First-principles data

r²SCAN ΔSCF gives a Hf atom (bonded to 7 O at 2.07 to 2.38 Å and 1 N at 2.61 Å; 2.7 Å into the amorphous HfO2 from the electrode's outer plane) in a stack of non-crystalline HfO₂ confined between the (001) faces of two TiN electrodes (remark: atoms' shifts narrowly missed their lab check; one small model of the interface; the stack has a lower, rebuilt form; a final state screened by an electron from the metal, up to 1 eV under the poorly screened one; the oxide's binding energies are probably too high) a difference of the Hf 4f binding energy from that of gaseous HfF4 (the solid's counted from the Fermi level, and the gas's from the vacuum level) of -8.01 eV.